Calculated properties

compound; case; functional; remark; c-axis lattice strain upon cell relaxation [%]; strain normal to the c axis if the cell were allowed to relax [%]; Δa/a per unit doping concentration [Å^3]; theoretical ΔE_g from dopant-induced strain only [eV]
Si3Ge (space group P-4m2) in which Zn replaces 2.08% of the Si atoms (7.5×10²⁰ cm⁻³); ordered (non-random) alloy, ordered array of neutral dopants, site adjacent to 2 Si and 2 Ge atoms, undoped-host r2SCAN cell, site point group C2v; r²SCAN; "not checked against measurements; another form is close in energy, and other methods may prefer it"; 0.143; -0.005; 0.59; -0.004